Calculated properties

With CCSD(T)//ωB97X-D3(BJ), we obtain for the reaction P(O)H(g) + e⁻ → PH⁻(g) + O(g) (remark: not checked against measurements) a 0 K thermochemical limit for the reaction of 4.83 eV.
With r2SCAN+rVV10//rev-vdW-DF2, we obtain for CNH(a) → NH(a) + C(a) on the molybdenum (110) surface (remark: not checked against measurements) a reaction energy E_rxn, non-interacting separate adsorbates of -1.14 eV.
Calculations on the splitting of cyclo[CH(SiH2)CHCHCHCH] into cyclo[CH(SiH)CHCHCHCH] and atomic hydrogen on silicon-terminated PtSi(011) (all species adsorbed, axes b < a < c) with rev-vdW-DF2 (remark: the barrier may be too low, as DFT didn't follow the whole path) yield a Si-H separation at the saddle point for the dissociating bond of 2.31 Å, a magnitude of the TS imaginary frequency with the slab atoms held fixed of 299 1/cm, a net Bader charge of the adsorbate at the transition state of -0.99 e and a ΔE_ZPE‡ for the forward reaction of -0.10 eV.
With CCSD(T)//ωB97X-D3(BJ), we obtain for the gas-phase dissociation ScH(NHMe)2 → Sc(NHMe)2 + H (remark: not checked against measurements) a bond dissociation energy at 0 K of 3.19 eV.